single Cl adatom on bare W-terminated WC(0001) by r2SCAN+rVV10 → distance to the closest W atom at the energetically most favorable site 2.49 Å, adatom height at the lowest-energy site, relative to the outermost atom of the clean surface 1.80 Å, Bader charge in the ground-state adsorption site -0.63 e, magnitude of the adatom's Hirshfeld magnetic moment (spin only) at the lowest-energy site 0.00 μB
single Ni atom adsorbed on W(110) at a biaxial strain of −3% by r2SCAN+rVV10 → shortest distance to an W atom at the transition state of the lowest-barrier hop 2.34 Å, height h at the TS of the most favorable hop, above the top atom of the clean surface 1.91 Å, q_Bader at the saddle point of the easiest hop -0.28 e, size of the adatom's Hirshfeld spin moment at the activated state of the easiest hop 0.00 μB
a single Mo adatom on Cu(100) with W in a quarter of its top layer by DFT (PBEsol) (remark: a lower site may have been missed; the adatom is metastable, as it's lower once it enters or rearranges the surface; the adatom is partly embedded, or the surface buckles under it; the added element's arrangement is assumed) → distance to the closest W atom at the energetically most favorable site 2.18 Å, adatom height at the lowest-energy site, relative to the outermost atom of the clean surface 1.42 Å, Bader charge in the ground-state adsorption site 0.25 e, magnitude of the adatom's Hirshfeld magnetic moment (spin only) at the lowest-energy site 0.00 μB